Simulation summary

When cubic MgMn (Pm-3m) is calculated with r2SCAN meta-GGA, the mean atomic volume is 17.7 Å³ per atom.